Calculated properties

Q: What does DFT-PBEsol give for TiPdS2 (R-3m, rhombohedral)?
A: The density ρ is 5.267 g/cm³, the average nearest-neighbour interatomic distance is 2.292 Å, the unit-cell edge length a is 3.266 Å, the c is 22.37 Å and the mean distance between the titanium site and the 6 closest atoms is 2.390 Å.

Task: estimate the DFT (r2SCAN) result for Cd2Mg3ZnTe6 (P1, triclinic).
Answer: density ρ 4.686 g/cm³, average nearest-neighbour interatomic distance 2.741 Å, unit-cell edge length a 7.877 Å, cell parameter along the b axis 7.883 Å, c 7.884 Å and mean interatomic distance between zinc and its 4 nearest neighbouring atoms 2.671 Å

Q: What does r2SCAN+D3(BJ) give for Hf2TiS4Se2 (P3m1, trigonal)?
A: The density ρ is 5.724 g/cm³, the average nearest-neighbour interatomic distance is 2.529 Å, the unit-cell edge length a is 3.606 Å, the c is 17.80 Å and the mean distance between the titanium site and the 6 closest atoms is 2.513 Å.

Q: What does DFT (r2SCAN) give for Hf2FeRh (P4/mmm, tetragonal)?
A: The density ρ is 13.02 g/cm³, the average nearest-neighbour interatomic distance is 2.756 Å, the unit-cell edge length a is 3.195 Å, the c is 6.443 Å and the mean distance between the iron site and the 8 closest atoms is 2.736 Å.